Simulation summary

In-doped a-Ti0.50(Si,Ge)0.50/Si0.5Ge0.5 junction (dopant in place of Ge at film site 1, adjacent to 5 Ti and 1 Ge, sample 13) / PET-MAD (a learned potential, unrelaxed) / segregation energy relative to the bulk 0.0863 eV
As for Si in the film (site 5, with 8 Ti and 1 Ge as neighbours) at a contact of amorphous Ti0.62(Si,Ge)0.38 on Si0.5Ge0.5, sample 1 / HSE06+SOC / segregation energy relative to the bulk -1.48 eV / shift in the Schottky barrier for electrons -0.0176 eV
Se dopant occupying Si site 4 in plane 2 of an amorphous Ti0.50Si0.50 contact to Si (2 Ti and 3 Si nearest neighbors, sample 23) / HSE06+SOC / segregation energy relative to the bulk -1.93 eV / shift in the Schottky barrier for electrons -0.239 eV
substitutional Ga on Si site 1 (2 Ge and 2 Si neighbors) in layer 4 of the a-Ti0.50(Si,Ge)0.50/Si0.5Ge0.5 interface (sample 1) / r²SCAN (VASP, relaxed, k points: 4) / segregation energy relative to the bulk -0.126 eV / shift in the Schottky barrier for electrons 0.733 eV / excess volume introduced by the dopant 1.62 Å3
substitutional Se on Si site 2 (4 Ti, 1 Ge and 3 Si neighbors) in the amorphous Ti0.50(Si,Ge)0.50 contact layer on Si0.5Ge0.5 (sample 24) / PET-MAD (a learned potential, unrelaxed) / segregation energy relative to the bulk -1.26 eV
As substituting for Si in plane 4 (site 4, 4 Si neighbors) at the a-Ti0.50Si0.50/Si interface, sample 14 / r²SCAN (our DFT code, on VASP's structure) / segregation energy relative to the bulk -0.314 eV / shift in the Schottky barrier for electrons -0.450 eV
S substituting for Si in the film (site 2, 5 Ti and 1 Si neighbors) of the amorphous Ti0.50Si0.50/Si contact (wide sample 8) / r²SCAN (VASP, relaxed, k points: 3) / segregation energy relative to the bulk -3.17 eV / shift in the Schottky barrier for electrons 0.00578 eV / excess volume introduced by the dopant 2.45 Å3
B for Ge in plane 1 (site 6, with 1 Ti, 1 Ge and 2 Si as neighbours) at a contact of amorphous Ti0.50(Si,Ge)0.50 on Si0.5Ge0.5, wide sample 6 / r²SCAN (VASP, relaxed) / segregation energy relative to the bulk 0.213 eV / shift in the Schottky barrier for electrons 0.0637 eV / excess volume introduced by the dopant -17.2 Å3